Simulation summary

Formula & Space group & Case & Method & Remark & Result \\
\hline
RuH2(PF3)* fragmentation step giving RuH2* + PF3* on a RuAl(110) slab with an Al/Ru mixed termination & - & - & harmonic transition-state theory on RPBE//rev-vdW-DF2 & a ligand is bound by another atom than usual; the saddle has no imaginary mode on a rigid slab & log10 of the forward rate constant in s⁻¹ (200 °C) 12.5; log10 of the forward rate constant in s⁻¹ (300 °C) 12.6; log10 of the forward rate constant in s⁻¹ (400 °C) 12.7 \\
ZrSSe/ZrS2 heterobilayer (top/bottom) in AbC/AcB stacking, upper layer S-Zr-Se bottom to top & - & sites lettered from the bottom, anions in capitals, strained to a common lattice & optB86b-vdW & not checked against measurements & electrostatic potential step (vacuum above minus below) 25.4 mV; interlayer shear mode of rigid layers 15.3 cm-1; interlayer breathing mode of rigid layers 37.0 cm-1 \\
polar orthorhombic (Pca21) HfO2 with N on 3.12% of the anion sites and compensating vacancies on 1.56% of the O sites & - & (001) film at -2% biaxial strain, Hf32O61N2 cell, uniform polarization reversal with the polar and spacer layers swapping roles & DFT-PBEsol & not checked against measurements & switching barrier 82.8 meV per formula unit; energy of the reversed state relative to the start, with the dopants left in place 39.8 meV per formula unit; spontaneous polarization (half the charge switched along c) 58.0 μC/cm² \\
tetragonal N2TaTi & I4_1/amd, No. 141 & diffusion of nitrogen-site indium via nitrogen vacancies, an ordered alloy & RPBE on r²SCAN geometries & not checked against measurements & solute-vacancy binding energy (positive if they attract) 0.74 eV \\